Simulation summary

* Cu on top of GaN(000-1): r2SCAN meta-GGA energy per unit interface area 1.87 J m-2
* WGe2 on top of AlGaN2(0001): r2SCAN meta-GGA energy per unit interface area 1.86 J m-2
* La5Si3 on top of Si(111), with segregated Al: r2SCAN meta-GGA energy per unit interface area -0.04 J m-2
* ScB12 on top of AlP(110): r2SCAN meta-GGA energy per unit interface area 1.72 J m-2
* ScGa3 on top of AlN(0001): r2SCAN meta-GGA energy per unit interface area 1.41 J m-2
* Rh2Si on top of Si(001), with segregated La: r2SCAN meta-GGA energy per unit interface area -0.03 J m-2
* Ni2Si on top of InAlP2(110): r2SCAN meta-GGA energy per unit interface area 1.34 J m-2
* HfB2 on top of AlN(10-10): r2SCAN meta-GGA energy per unit interface area 3.46 J m-2
* Mo3Ga on top of ZnS(110): r2SCAN meta-GGA energy per unit interface area 1.63 J m-2
* BaGe on top of Si(110): r2SCAN meta-GGA energy per unit interface area 0.54 J m-2
* Ni2Si on 4H-SiC(000-1): r2SCAN meta-GGA energy per unit interface area 1.91 J m-2
* ScCu2Ga on top of CdZnTe2(001): r2SCAN meta-GGA energy per unit interface area -0.01 J m-2